{"compound": "h-boron nitride", "space_group": "P63/mmc", "system": "pair made of Al incorporated on the B sublattice and the N vacancy (Al_B–V_N), at the measured lattice, charge 0, spin 1/2, about C2 symmetry, nucleus: N with 3 B at 1.44 to 1.45 Å, 3.78 Å from the atom with the most spin, mean of 2 alike", "method": "HSE06", "¹⁴N A-tensor eigenvalue of smallest magnitude [MHz]": 0.79, "intermediate-magnitude principal value of the ¹⁴N hyperfine tensor [MHz]": 0.85, "largest-magnitude principal value of the ¹⁴N hyperfine tensor [MHz]": 1.38, "core spin-polarisation contribution to the ¹⁴N Fermi contact term [MHz]": -0.08}